ordered Hf0.75Zr0.25N in No. 44, (100) face, film thickness 7.9 Å
functional: SevenNet-0 (machine-learned potential)
surface formation energy: 2.1 J/m²